DFT results

Calculations on Nb_{Hf} in ordered Hf₀.₅Ti₀.₅Ag in P4mm, #99 (sublattice concentration 1/8) with DFT (PBEsol) yield a substitution energy of 0.74 eV. With DFT-LDA, we obtain for Zr₃Rh₂PdAl₂In in Amm2, #38 an electronic DOS in a window of about ±0.4 eV centered on the Fermi energy of 0.487 states/eV per atom. With r2SCAN meta-GGA, we obtain for neutral Y_{Sc} (site 3 of 3) in YSc₅N₆ in P4/mmm, #123 (supercell size: 48 atoms, reference: pure elements) a formation energy E_f of 0.83 eV. Calculations on the (101̄0) RuAl₆Si₂ surface in P6̄2m, #189 (11.7 Å thick film) with MS1 yield an electronic DOS in a window of about ±0.2 eV centered on the Fermi energy of 0.205 states/eV per atom. With DFT (PBEsol), we obtain for Zr₄RuAlC₂ in P6̄m2, #187 a c33 of 261.0 GPa, a c44 of 77.51 GPa, a ν_VRH of 0.265, a polycrystalline longitudinal sound velocity of 6.327 km/s, a polycrystalline shear wave velocity of 3.576 km/s and an elastic Debye temperature θD of 469.4 K. Calculations on Ba₄GeTeIBr in P2/m, #10 with DFT (PBEsol) yield a Hill shear modulus of 13.09 GPa, a modulus of elasticity (Hill average) of 32.86 GPa, a mixing energy relative to Ba₄GeTeI₂ and Ba₄GeTeBr₂ in the P2/m structure of -6.809 meV/atom, a ν_VRH of 0.255, a polycrystalline longitudinal sound velocity of 2.848 km/s and a polycrystalline shear wave velocity of 1.633 km/s. Calculations on Zn_{V} in tetragonal lanthanum vanadate in I4₁/amd, #141 (sublattice concentration 1/6) with r2SCAN meta-GGA yield a lattice parameter a of 7.481 angstrom, a c of 6.559 angstrom, a doped-site bond distance d_avg, averaged over the 4 nearest neighbours of 1.828 angstrom and a ΔV_atom/V_atom of 0.598 %. Calculations on Mo_{V} in V₆WSi in Pm3̄, #200 (sublattice concentration 1/24) with DFT (PBEsol) yield an electronic DOS in a window of about ±0.4 eV centered on the Fermi energy of 0.896 states/eV per atom. Calculations on Mg_{Ti} in 1T-titanium diselenide in P3̄m1, #164 (sublattice concentration 1/9) with PET-MAD-S 1.6 (machine-learned potential) (remark: doubtful: it includes the strain energy of another functional's geometry) yield a substitution energy of 2.04 eV. With DFT (PBEsol), we obtain for Mn_{W} in ditungsten boride in I4/mcm, #140 (Mn doping level: 25%) a lattice parameter a of 5.455 angstrom, a c of 4.608 angstrom, a doped-site bond distance d_avg, averaged over the 15 nearest neighbours of 2.695 angstrom and a ΔV_atom/V_atom of -5.833 %. With HSE06 hybrid DFT, we obtain for NbPd4 in I4/m an electronic DOS in a window of about ±0.2 eV centered on the Fermi energy of 0.531 states/eV per atom. With WC, we obtain for the (100) AgCuAu₂Sn₂ surface in Immm, #71 (6.0 Å thick film) (remark: doubtful: it includes the strain energy of another functional's geometry) a surface energy of 1.02 J m⁻². Calculations on ordered Cs₂TlRhBr₀.₅Cl₅.₅ in Pm, #6 (middle pair) with CHGNet 0.3.0 (machine-learned potential) yield an E_int of the pair (< 0 for attraction) of -0.002 eV. Calculations on the (001) surface of ZrNi2Ge3 in I4/mmm (11.9 Å film) with HSE06 hybrid DFT yield a theoretical VBM–CBM gap of 0.00 eV. With HSE06 hybrid DFT, we obtain for CoAg in P3m1, #156 a magnetic moment per atom of 1.03 μB/atom. Calculations on a (001) film of ZrTiSn (about 8 Å thick (on the ordered crystal's own axes), with Ga for the outermost Sn) with HSE06 hybrid DFT yield a theoretical VBM–CBM gap of 0.00 eV. With HSE06+D3(BJ), we obtain for a 2D form of Ca₂HgBr₆ in C2/m, #12 (layer count 4) a theoretical smallest direct gap of 3.145 eV. With DFT (PBEsol), we obtain for ordered CsNa₀.₅Li₀.₅Te in P4̄m2, #115 a c44 of 5.95 GPa, a ν_VRH of 0.294, a polycrystalline longitudinal sound velocity of 2.595 km/s, a polycrystalline shear wave velocity of 1.403 km/s and an elastic Debye temperature θD of 140.2 K. With r2SCAN+D3(BJ), we obtain for O_{N} in Hf₅BN₄ in I4/m, #87 (sublattice concentration 1/12) an electronic DOS in a window of about ±0.4 eV centered on the Fermi energy of 0.241 states/eV per atom. Calculations on BaCaAsF in P4/nmm, #129 with SevenNet-l3i5+D3(BJ) (machine-learned potential) yield a volume per atom of 26.9 A^3/atom. With optB88-vdW, we obtain for Ba3O2 in I41md (remark: doubtful: it includes the strain energy of another functional's geometry) a formation energy per atom of -2.18 eV atom⁻¹. Calculations on Ni_{Cu} in AgCu₄Bi in F4̄3m, #216 (sublattice concentration 1/16) with DFT (PBEsol) yield a substitution energy of 0.13 eV. Calculations on Na_{Sr} in ordered Sr₀.₁₂₅Ca₀.₈₇₅ in Fm3̄m, #225 (sublattice concentration 1/4) with HSE06 hybrid DFT yield an electronic DOS in a window of about ±0.4 eV centered on the Fermi energy of 0.907 states/eV per atom. With MACE-MPA-0 (machine-learned potential), we obtain for AuAgIn in P4/nmm a formation energy per atom of -0.11 eV atom⁻¹.